Calculated properties

[r²SCAN] Ru₂NaP₂ in No. 139, NM calculation: volume per atom = 15 Å³ per atom